UCa₂SrN₄ (Fmm2, no. 42) / r2SCAN meta-GGA / atomic volume 15.7 Å^3/atom
EuCsCl₃ (Pnma, no. 62) / r2SCAN+rVV10 / atomic volume 34.0 Å^3/atom
Cd₃CaNa₂ (P6₃/mmc, no. 194) / DFT (PBE) / atomic volume 29.1 Å^3/atom
Sr2TiRuO6 (I4/m) / r2SCAN+U / atomic volume 12.0 Å^3/atom